Formula; Space group; System; Functional; Remark; Result; experiment
Ta5Ru6Sn; P2/m, monoclinic; -; r2SCAN; -; formation energy -0.37 eV atom⁻¹; -
(1 1 0) Sc2Hf3Pt3Cu2Sn5 surface; C2, monoclinic; -; r2SCAN; may be polar; surface energy 1.88 J/m^2; -
Cs2Ba25Ti2O28; P4mm, tetragonal; -; r2SCAN+rVV10; -; E_form (5 nm NP) -2.710 eV atom⁻¹; -
CsThSnP3; Cmcm, orthorhombic; -; r2SCAN; -; magnetic moment 0.00 μ_B/atom; -
(1 1 1) ReGeSb surface; P4/nmm, tetragonal; -; PBEsol; -; electron work function 4.59 eV; -
Sr2PdSe; R-3m, rhombohedral; -; r2SCAN; -; formation energy -1.36 eV atom⁻¹; -
Sr3PbN; Pm-3m, cubic; -; r2SCAN; -; calculated bandgap 0.00 eV; -
CaNdAlO4; Cmcm; (010) surface; the study of adsorption in HSE06 (starting from r2SCAN's structures); -; adsorption energy E_ads of OH calculated with the HSE06 hybrid functional 1.52 eV; -
PbSc2Te4; R-3m, rhombohedral; -; HSE06+D3; -; atomic volume 29.3 Å^3/atom; -
(11-20) RhPd3ZnIn3 surface; R-3m, rhombohedral; -; RPBE; -; RPBE adsorption energy of H -0.18 eV; -
NiGa16TiSn6O40; P1; (10-1) surface, no spin; r2SCAN; -; surface energy 1.04 J/m^2; -
(1 0 0) Au3NbTe4 surface; P-43m, cubic; -; r2SCAN+rVV10; -; ionisation energy 4.55 eV; -
Mg5Bi2Te2; P-4m2; -; r2SCAN+rVV10; -; atomic volume 31.9 Å^3/atom; -
PbGd12In3O24; R-3; (0001) surface; r2SCAN; -; surface energy 1.20 J/m^2; -
silver metaantimonate (AgSbO3); C2/m, monoclinic; -; r2SCAN; -; magnetic moment 0.00 μ_B/atom; -
Li2NiZnSb2; F-43m, cubic; -; r2SCAN; -; "modulus of rigidity (G) 32 GPa; Young's modulus E 83 GPa"; -
AgHfSbSe4; P4122; (001) surface; r2SCAN; -; surface energy 0.37 J/m^2; -
In2WO6; P212121, orthorhombic; -; r2SCAN; -; bulk modulus B0 166 GPa; -
BaGa4O7; P-31c; -; r2SCAN; -; magnetic moment 0.00 μ_B/atom; -
beryllium carbonate (BeCO3); P3121, trigonal; -; r2SCAN+rVV10; -; formation energy -2.07 eV atom⁻¹; BeCO3 (phase not stated): formation enthalpy = -2.123 eV/atom
(1 1 1) Pd3Pb3Bi4 surface; Cmcm, orthorhombic; -; r2SCAN; -; electron work function 4.03 eV; -
SrCaSi; Pnma; -; r2SCAN; -; formation energy -0.55 eV atom⁻¹; -
Bi16HgZr15O56; P1, triclinic; ISPIN = 1; r2SCAN; -; atomic volume 14.9 Å^3/atom; -
CsIr4Al3Sb; P4/nmm, tetragonal; -; r2SCAN+rVV10; -; calculated bandgap 0.00 eV; -
Ga7Ge9Te8; R3m, rhombohedral; -; optB86b-vdW; -; calculated bandgap 0.00 eV; -
W4(N2H)(N3)23; P1; -; HSE06+D3; -; mass density 2.51 g/cc; -
Sr5Bi2O2; Pbam, orthorhombic; elements: metals; r2SCAN; -; lowest antisite pair formation energy 7.53 eV; -
FeAl7Mo8O24; Pm; -; r2SCAN+U; -; bulk modulus B0 126 GPa; -
CsSc3Ta2W2O16; P2/c; -; r2SCAN; -; atomic volume 12.9 Å^3/atom; -
Li2CuNbS4; P-42m; -; HSE06; -; calculated lowest direct bandgap 3.37 eV; -
LiY6Al3Se14; P3, trigonal; -; r2SCAN; -; magnetic moment 0.00 μ_B/atom; -
MnRh2Ga3; P-3m1; -; r2SCAN; -; formation energy -0.51 eV atom⁻¹; -